First-principles data

Within r²SCAN+rVV10, vacancy-compensated Mg-doped Pca2₁ ZrO2, Mg on 3.12% of cation sites and vacancies on 1.56% of O sites ((111) epitaxial film, 0% biaxial strain, alloy modeled by one Zr31MgO63 SQS) is found to have a mean Born charge of magnesium of 2.28 e, a mean Born charge of zirconium of 5.34 e and a mean Born charge of oxygen of -2.66 e.
Mg-substituted m-phase Hf0.5Zr0.5O2 (P21/c) with a Mg cation fraction of 3.12% and a compensating O-vacancy fraction of 1.56% (ε_xx = ε_yy = -2% referred to the polar phase's (001) plane, this phase's own lowest-energy orientation, one SQS realization, Zr16Hf15MgO63) was studied in r²SCAN+rVV10, where its mean Born charge of magnesium equals 2.26 e, its mean Born charge of hafnium equals 5.15 e, its mean Born charge of zirconium equals 5.24 e and its mean Born charge of oxygen equals -2.59 e.